Calculated properties

Compound  System  Theory  Remark  Result
Ga-doped wurtzite Al0.67Sc0.33N with Ga on 16.7% of cation sites  (0001) film, -2% epitaxial strain, one Al24Sc16Ga8N48 SQS supercell, single-domain state  r²SCAN  not checked against measurements  elastic constant C11 323 GPa; elastic constant C12 160 GPa; elastic constant C13 133 GPa; elastic constant C33 273 GPa; elastic constant C44 82 GPa
wurtzite Al0.75Sc0.25N with Gd on 8.33% of the cation sites  stress-free, one quasi-random Al32Sc12Gd4N48 cell, single domain  HSE06  not checked against measurements  elastic constant C11 291 GPa; elastic constant C12 145 GPa; elastic constant C13 126 GPa; elastic constant C33 226 GPa; elastic constant C44 95 GPa
wurtzite GaN co-doped with Be (12.5% of cation sites) and Ti (12.5% of cation sites)  zero external stress, random alloy modelled by one Ga36Be6Ti6N48 SQS, no domain walls  r²SCAN  not checked against measurements  elastic constant C11 336 GPa; elastic constant C12 132 GPa; elastic constant C13 108 GPa; elastic constant C33 330 GPa; elastic constant C44 92 GPa
wurtzite GaN co-doped with Mg (12.5% of cation sites) and Ge (12.5% of cation sites)  zero external stress, random alloy modelled by one Ga36Mg6Ge6N48 SQS, no domain walls  HSE06  not checked against measurements  elastic constant C11 340 GPa; elastic constant C12 126 GPa; elastic constant C13 94 GPa; elastic constant C33 358 GPa; elastic constant C44 94 GPa
polar orthorhombic (Pca21) HfO2 with Sr on 6.25% of the cation sites and compensating vacancies on 3.12% of the O sites, with the dopants filling adjacent cation planes in turn, normal to the polar phase's b axis  stress-free, Hf30Sr2O62 cell, single domain, axis 1 the long one and 3 along the polarization as counted from fluorite  LDA  not checked against measurements  elastic constant C11 370 GPa; elastic constant C22 369 GPa; elastic constant C33 386 GPa; elastic constant C23 133 GPa; elastic constant C13 122 GPa; elastic constant C12 149 GPa
Ca- and Ta-codoped o-ZrO2 (Pca2₁), Ca at 3.12% and Ta at 6.25% of the cation sublattice  cell and ions relaxed to zero stress, single Zr29Ta2CaO64 SQS cell, single-domain state, 1 along the long axis, 3 along P measured from the fluorite phase  LDA  not checked against measurements  elastic constant C11 395 GPa; elastic constant C22 386 GPa; elastic constant C33 365 GPa; elastic constant C23 131 GPa; elastic constant C13 126 GPa; elastic constant C12 163 GPa
wurtzite-structure GaN with 12.5% cation-site occupancy by silicon and 4.17% charge-compensating metal-site vacancies  zero external stress, random alloy modelled by one Ga40Si6N48 SQS, no domain walls  LDA  not checked against measurements  elastic constant C11 350 GPa; elastic constant C12 129 GPa; elastic constant C13 94 GPa; elastic constant C33 385 GPa; elastic constant C44 94 GPa
polar orthorhombic (Pca21) HfO2 with Ba on 3.12% of the cation sites and compensating vacancies on 1.56% of the O sites  (111) film at -2% biaxial strain, one quasi-random Hf31BaO63 cell, single domain, axis 1 the long one and 3 along the polarization as counted from fluorite  r²SCAN  not checked against measurements  elastic constant C11 418 GPa; elastic constant C22 391 GPa; elastic constant C33 387 GPa; elastic constant C23 130 GPa; elastic constant C13 128 GPa; elastic constant C12 162 GPa
wurtzite AlN with Mg on 4.17% of the cation sites and V on 2.08% of the cation sites  stress-free, one quasi-random Al45Mg2VN48 cell, single domain  LDA  not checked against measurements  elastic constant C11 380 GPa; elastic constant C12 143 GPa; elastic constant C13 114 GPa; elastic constant C33 344 GPa; elastic constant C44 111 GPa
wurtzite AlN with Zn on 8.33% of the cation sites and Hf on 8.33% of the cation sites  (0001) film at -1% biaxial strain, one quasi-random Al40Zn4Hf4N48 cell, single domain  r²SCAN  not checked against measurements  elastic constant C11 377 GPa; elastic constant C12 154 GPa; elastic constant C13 116 GPa; elastic constant C33 349 GPa; elastic constant C44 103 GPa
Pca2₁ Hf0.5Zr0.5O2 with 3.12% Sr on cation sites, compensated by vacancies on 1.56% of O sites  film orientation (001), biaxial strain 0%, alloy model: one Zr16Hf15SrO63 SQS, domain state: single, tensor axes: 1 = long axis, 3 = P direction from the fluorite reference  r²SCAN  not checked against measurements  elastic constant C11 353 GPa; elastic constant C22 377 GPa; elastic constant C33 376 GPa; elastic constant C23 123 GPa; elastic constant C13 106 GPa; elastic constant C12 135 GPa
Pca2₁ Hf0.5Zr0.5O2 with 6.25% Fe on cation sites, compensated by vacancies on 1.56% of O sites  cell and ions relaxed to zero stress, single Hf15Zr15Fe2O63 SQS cell, single-domain state, 1 along the long axis, 3 along P measured from the fluorite phase  LDA  not checked against measurements  elastic constant C11 360 GPa; elastic constant C22 379 GPa; elastic constant C33 375 GPa; elastic constant C23 126 GPa; elastic constant C13 110 GPa; elastic constant C12 142 GPa
Ti,C-codoped wurtzite AlN with 2.08% of the cation sites occupied by Ti and 2.08% of the anion sites by C  zero external stress, random alloy modelled by one Al47TiCN47 SQS, no domain walls  PBEsol  not checked against measurements  elastic constant C11 373 GPa; elastic constant C12 138 GPa; elastic constant C13 108 GPa; elastic constant C33 343 GPa; elastic constant C44 110 GPa
cerium-doped Hf0.25Zr0.75O2 in the polar Pca2_1 phase, Ce on 3.12% of cation sites  cell and ions relaxed to zero stress, single Zr24Hf7CeO64 SQS cell, single-domain state, 1 along the long axis, 3 along P measured from the fluorite phase  r²SCAN+rVV10  not checked against measurements  elastic constant C11 378 GPa; elastic constant C22 391 GPa; elastic constant C33 376 GPa; elastic constant C23 128 GPa; elastic constant C13 113 GPa; elastic constant C12 150 GPa
polar o-ZrO2 co-doped with cation-site V (12.5%) and anion-site N (6.25%)  cell and ions relaxed to zero stress, single Zr28V4O60N4 SQS cell, single-domain state, 1 along the long axis, 3 along P measured from the fluorite phase  LDA  not checked against measurements; a more distorted form of the stress-free polar phase is lower  elastic constant C11 265 GPa; elastic constant C22 347 GPa; elastic constant C33 360 GPa; elastic constant C23 127 GPa; elastic constant C13 95 GPa; elastic constant C12 101 GPa
Lu-doped wurtzite GaN with Lu on 4.17% of cation sites  zero external stress, random alloy modelled by one Ga46Lu2N48 SQS, no domain walls  LDA  not checked against measurements  elastic constant C11 348 GPa; elastic constant C12 138 GPa; elastic constant C13 107 GPa; elastic constant C33 378 GPa; elastic constant C44 91 GPa